First-principles data

compound  space group  case  method  remark  result
bare α-Al2O3(0001)  -  surface Al atom (bonded to 3 O, and to C and Al of the adsorbate; 0.4 Å above the adsorbate-free surface's top heavy atom) beside intact adsorbed AlEt3, coverage 0.73 per nm²  r2SCAN on r2SCAN+rVV10 geometries  at best metastable, as a reacted form is lower  Bader charge of Al (ground state) 2.45 e; Bader charge of Al (with the core hole, counting its charge) 2.85 e
bare (100) face of TiN  -  Al atom (bonded to 3 Cl, and to N of the surface) of intact adsorbed AlCl3, θ = 0.86 nm⁻²  r2SCAN on r2SCAN+rVV10 geometries  -  Bader charge of Al (ground state) 2.38 e; Bader charge of Al (with the core hole, counting its charge) 2.40 e; adsorbate's gain of Bader electrons with the core hole (which overstates the charge transfer) 0.67
one Al atom on free-standing monolayer 1H-WSe2 with a vacancy of one W and three of its Se neighbours (cut from the upper face)  -  where it lands from above  r2SCAN+rVV10  -  Bader charge of Al 0.64 e; Hirshfeld moment of Al 0.06 μB; net spin moment 1 μB; shortest Al-W distance 2.93 Å
bare (111)-oriented aluminum surface  -  surface Al atom (bonded to 9 Al, and to O of the adsorbate; 0.2 Å above the adsorbate-free surface's top heavy atom) beside intact adsorbed H2O, θ = 0.91 nm⁻²  r2SCAN on r2SCAN+rVV10 geometries  -  Bader charge of Al (ground state) 0.49 e; Bader charge of Al (with the core hole, counting its charge) -0.80 e
bare (110) face of NiAl  -  surface Al atom (bonded to 6 Ni and 4 Al, and to Ni of the adsorbate; level with the adsorbate-free surface's top heavy atom) beside reacted Ni(CO)4 (split into C3NiO3 (on Al and Ni) and CO (on Ni)), θ = 1.08 nm⁻²  r2SCAN on r2SCAN+rVV10 geometries  other products may be lower  Bader charge of Al (ground state) 1.58 e; Bader charge of Al (with the core hole, counting its charge) -0.05 e
(0001)-oriented AlN with three-quarters of a monolayer of fluorine atoms, referenced to the topmost aluminum layer  -  surface Al atom (bonded to F and 3 N; 1.8 Å below the surface's top heavy atom; one of 6 alike)  r2SCAN on r2SCAN+rVV10 geometries  the slab has an unscreened polarization field  Bader charge of Al (ground state) 2.44 e; Bader charge of Al (with the core hole, counting its charge) 2.74 e
single Al atom on suspended monolayer h-BN with a six-atom nanopore (one ring missing)  -  relaxed adsorption geometry  r2SCAN+rVV10  -  Bader charge of Al 1.64 e; Hirshfeld moment of Al 0.20 μB; net spin moment 1 μB; shortest Al-N distance 1.82 Å; shortest Al-B distance 2.22 Å
added Al atom in a-Hf<sub>41</sub>Si<sub>11</sub>N<sub>48</sub>  -  initially placed in the largest voids and relaxed, averaged over sites  r²SCAN  a learned potential made the glass  Bader charge of Al (at rest) 1.55 e; Bader volume of Al (at rest) 9.6 Å³; magnetic moment of Al (at rest) 0.0 μB; distance from Al to its nearest atom (at rest) 1.89 Å
bare (110) face of RuAl  -  surface Al atom (bonded to 6 Ru and 3 Al, and to F of the adsorbate; level with the adsorbate-free surface's top heavy atom) beside reacted SiF4 (split into F3Si (on Ru) and F (on Al and Ru)), θ = 1.00 nm⁻²  r2SCAN on r2SCAN+rVV10 geometries  other products may be lower  Bader charge of Al (ground state) 2.04 e; Bader charge of Al (with the core hole, counting its charge) 0.87 e
Al<sub>3</sub>Sc  #221  substitutional Al on the Sc sublattice at an anti-phase boundary on (111), displacement vector 1/2[1-10]  r2SCAN (VASP)  -  Bader charge of Al (on the site nearest the fault plane) 0.1 e; shortest Al-Al distance (on the site nearest the fault plane) 2.825 Å; displacement of Al off its site (on the site nearest the fault plane) 0.19 Å; Bader charge of Al (far from the fault) 0.2 e; shortest Al-Al distance (far from the fault) 2.840 Å; displacement of Al off its site (far from the fault) 0.00 Å
dehydrated a-SiO<sub>2</sub> surface carrying free OH groups (1.4 per nm²) alongside strained, exposed Si atoms  -  Al atom (bonded to 2 C, and to O of the surface) of intact adsorbed AlMe3, θ = 0.69 nm⁻²  r2SCAN on r2SCAN+rVV10 geometries  one small patch, and a learned potential made the glass; the surface is metastable, as it has a lower form; partly dissociated, with a bond stretched by over 18%; at best metastable, as a reacted form is lower  Bader charge of Al (ground state) 2.32 e; Bader charge of Al (with the core hole, counting its charge) 2.42 e; adsorbate's gain of Bader electrons with the core hole (which overstates the charge transfer) 0.17
Mo  Im-3m  Al on Mo's site  r²SCAN  -  Bader charge of Al 1.04 e; magnetic moment of Al 0.0 μB; relaxation volume -1.5 Å³; shortest Al-Mo distance 2.76 Å
β-Si<sub>3</sub>N<sub>4</sub>  -  C<sub>Si</sub>-Al<sub>Si</sub> associate, charge -1, atom: Al with 4 N at 1.83 to 1.86 Å, part of the defect  r²SCAN  -  Bader charge of Al (ground state) 2.42 e
bare C54-phase TiSi<sub>2</sub>(001)  -  Al atom (bonded to 3 C, and to Si and 2 Ti of the surface) of intact adsorbed AlMe3, θ = 0.64 nm⁻²  r2SCAN on r2SCAN+rVV10 geometries  the thin slab distorts; the surface is metastable, as it has a lower form; a bond of the surface opens  Bader charge of Al (ground state) 2.14 e; Bader charge of Al (with the core hole, counting its charge) 1.48 e; adsorbate's gain of Bader electrons with the core hole (which overstates the charge transfer) 1.24
added Al atom in a-Ru<sub>50</sub>Ti<sub>50</sub>  -  initially placed in the largest voids and relaxed, averaged over sites  r²SCAN  a learned potential made the glass  Bader charge of Al (at rest) 1.41 e; Bader volume of Al (at rest) 8.6 Å³; magnetic moment of Al (at rest) 0.0 μB; distance from Al to its nearest atom (at rest) 2.52 Å
amorphous Al2O3 between TiN(001) electrodes with 5.2 more O per nm²  -  Al atom (bonded to 4 O at 1.75 to 1.92 Å; 2.8 Å from the defect's centre; 3.3 Å into the amorphous Al2O3 from the electrode's outer plane) at an O vacancy (1.9 Å into the amorphous Al2O3 from the electrode's outer plane) in a stack  r²SCAN  one small model of the interface; the stack has a lower, rebuilt form  Bader charge of Al (ground state) 2.57 e; gain of electrons on the atom with a core hole (in the bands within about 1 eV of the Fermi level) 0.00
W2C  P-31m  interstitial Al  r²SCAN  -  Bader charge of Al 1.80 e; magnetic moment of Al 0.0 μB; relaxation volume 12.5 Å³; shortest Al-C distance 2.16 Å; shortest Al-W distance 2.45 Å
Ta<sub>4</sub>N<sub>5</sub>  #87  Al<sub>N</sub> center, most favorable crystallographically distinct site  r²SCAN  -  Bader charge of Al 2.21 e; magnetic moment of Al 0.0 μB; relaxation volume 1.5 Å³; shortest Al-N distance 2.03 Å